First-principles data

scandium tantalate (ScTaO4) in Cmmm (ε_biax = -1.6% in the (001) plane) was studied in MACE-MPA-0+D3(BJ) (machine-learned potential), where its ΔE vs. the undeformed cell equals 7.145 meV atom⁻¹ and its mean biaxial stress (tension positive) equals -6.097 GPa.